DFT results

LaAu7Zn5 (space group C2), neutral missing gold atom (next to 9 Au, 1 La and 4 Zn), relative to the pure elements, supercell of 26 atoms / DFT-HSE06 (remark: doubtful: it includes the strain energy of another functional's geometry) / defect formation enthalpy ΔHf: 0.80 eV